Simulation summary

r²SCAN+rVV10 gives a CoHfGe<sub>2</sub>(101) slab in P4/nmm (slab thickness = 10.4 Å) a theoretical band gap of 0.00 eV. HISS+SOC gives a (001)-cut slab of NbRhO<sub>4</sub> (≈13-Å-thick layer, indices in the ordered crystal's lattice basis) a theoretical band gap of 2.73 eV. DFT (r2SCAN) predicts that the (11-20) surface of RbZnP in P63/mmc (10.1 Å film) has a theoretical band gap of 1.54 eV. hybrid DFT (HSE06) predicts that a CuCo<sub>2</sub>Nb(110) slab in Fm-3m (slab thickness = 4.1 Å) has a theoretical band gap of 0.00 eV. DFT (r2SCAN) predicts that a (101)-cut slab of CuNb<sub>2</sub> (~8 Å thick, outermost Cu replaced by Li) has a theoretical band gap of 0.00 eV. hybrid DFT (HSE06) predicts that an In<sub>3</sub>Pd<sub>2</sub>Mg<sub>2</sub>(100) slab in C2/m (slab thickness = 4.6 Å) has a theoretical band gap of 0.00 eV. hybrid DFT (HSE06) gives an AgPd<sub>2</sub>Sr<sub>2</sub>(100) slab in P4/mbm (slab thickness = 7.4 Å) a theoretical band gap of 0.00 eV. hybrid DFT (HSE06) gives a CoY<sub>6</sub>Br<sub>10</sub>(010) slab in P-1 (slab thickness = 8.0 Å) a theoretical band gap of 0.85 eV.